Computed values

With MGGAC, we obtain for C10H6Cl2N2S2 [P-1] (remark: doubtful) a m_h* (harmonic average over directions) of 7.192 m_0.
Calculations on Al4B2N4AsP [Cm] (on the lattice of Ga4B2N4AsP) with r2SCAN+D3(BJ)-ATM yield a m_h* (harmonic average over directions) of 0.412 m_0.
With r2SCAN, we obtain for KCdCO3H [P-6m2] (on the lattice of KCdCO3F) a m_h* (harmonic average over directions) of 1.445 m_0.
Calculations on LiVPtHg [F-43m] with LDA yield a m_h* (harmonic average over directions) of 0.241 m_0, a Voigt–Reuss–Hill shear modulus of 36.90 GPa, a Hill-averaged Young's modulus of 102.8 GPa, a single-crystal elastic constant C11 of 179.5 GPa and a single-crystal elastic constant C12 of 152.1 GPa.
With r2SCAN+D3(BJ), we obtain for YHI2 [P63/mmc] a m_h* (harmonic average over directions) of 1.339 m_0.
Calculations on Ag2ZnSiS4 [Pc] with r2SCAN yield a m_h* (harmonic average over directions) of 0.906 m_0.
Calculations on Li6PSe5Cl [F-43m] with LAK (remark: doubtful) yield a m_h* (harmonic average over directions) of 2.104 m_0.
With optB88-vdW, we obtain for Cu4I3Cl [P-43m] a m_h* (harmonic average over directions) of 0.486 m_0.
Calculations on C2N2Te [Cmce] (at 1.5 GPa) with r2SCAN+D3(BJ) yield a m_h* (harmonic average over directions) of 1.015 m_0.
With PBEsol, we obtain for Ta2SnO6 [C2/c] (-4.5% biaxial strain in the (010) plane, other dimensions held) a m_h* (harmonic average over directions) of 0.842 m_0 and a mean biaxial stress (tension positive) of -13.95 GPa.
With LDA, we obtain for Rb3NbSe3Te [Cmc21] (Cm order with 40% unlike pairs) a m_h* (harmonic average over directions) of 1.239 m_0.
With GLLB-SC, we obtain for cubic perovskite CsPbI3 a m_h* (harmonic average over directions) of 0.168 m_0.
With rev-vdW-DF2, we obtain for SnBr2 [Pnma] (+3% uniaxial strain along [001]) (remark: doubtful) a m_h* (harmonic average over directions) of 1.369 m_0.
With rVV10, we obtain for C2H12Ga2N2 [P21/c] (remark: doubtful) a m_h* (harmonic average over directions) of 2.260 m_0.
Calculations on C12H10Cl2HgN2O4 [P-1] (at 1 GPa) with r2SCAN+D3(BJ) (remark: doubtful) yield a m_h* (harmonic average over directions) of 1.873 m_0.
Calculations on Sn3Si2GeN8 [Cm] (at 10 GPa) with SCAN+rVV10 yield a m_h* (harmonic average over directions) of 0.707 m_0.